Computed values

1. Rh_i in amorphous Ru$_{80}$P$_{20}$, geometry-optimized from the largest cavities, site average: PBEsol on r2SCAN geometries (remark: not checked against measurements; a learned potential made the glass; some hops don't start from their lowest state; other atoms move most in some hops; some hops end in hardly any well) solution energy at the easiest hop's saddle (against bulk Rh) 1.54 eV
2. Cu_i in amorphous Ru$_{80}$P$_{20}$, geometry-optimized from the largest cavities, site average: r2SCAN (remark: not checked against measurements; a learned potential made the glass; other atoms move most in some hops) solution energy at the easiest hop's saddle (against bulk Cu) 1.88 eV